{"compound": "S-Al2CuMg", "system": "single-crystalline, (001) top surface, I ∥ [100], specularity parameter p = 0 at all surfaces", "method": "r2SCAN + a Boltzmann size-effect model", "remark": "not checked against measurements; its bulk resistivity comes from a calculation that missed its lab check", "resistivity of a 5 nm wide square wire at 295 K [uOhm cm]": 27.7, "resistivity of a 10 nm wide square wire at 295 K [uOhm cm]": 16.6, "resistivity of a 20 nm wide square wire at 295 K [uOhm cm]": 10.9}
{"compound": "amorphous SiO2 with 4.1 OH/nm²", "system": "(diethylamino)trimethylsilane adsorbed, simulation cell cross-section 1.45 nm²", "method": "transition-state theory on ωB97M-V//r2SCAN+rVV10", "remark": "not checked against measurements; one patch of a glass that a learned potential made; the slab has a lower form", "Arrhenius Ea for molecular desorption at 250 °C [eV]": 0.93, "log10 of the rate constant for non-dissociative desorption in s⁻¹ at 150 °C": 7.7, "log10 of the rate constant for non-dissociative desorption in s⁻¹ at 250 °C": 9.9, "log10 of the rate constant for non-dissociative desorption in s⁻¹ at 350 °C": 11.3, "log10 of the rate constant for non-dissociative desorption in s⁻¹ at 450 °C": 12.3}